GeZrBi2Br2, ultrathin sheet | GGA-PBEsol (remark: doubtful) | near-Fermi-level density of states (DOS, window half-width ≈ 0.2 eV) 0.517 states/eV per atom
PbTiO2S [#99] | GW (G₀W₀@PBE) | theoretical smallest valence-to-conduction band gap at the same k-point 2.815 eV
YPb3 [#221] | LDA | Poisson's ratio νH in the Hill approximation 0.393
In3Ga3WO12 [#146] | HSE06@PBE | theoretical smallest valence-to-conduction band gap at the same k-point 3.561 eV